Computed values

InGaZnO₄ quenched into the amorphous state at 270 K ps⁻¹, O atom (bonded to 3 In and 1 Zn at 2.07 to 2.24 Å), defect-free quenched configuration #1
functional: r²SCAN with semicore states
remark: such values missed their lab check; a learned potential made the glass
quadrupole coupling C_Q of ¹⁷O: 3.64 MHz